First-principles data

trigonal Hg4SiGe3Te4 (P3m1), -0.75% (0001) biaxial strain by PBEsol → average volume per atom 25.2 Å3/atom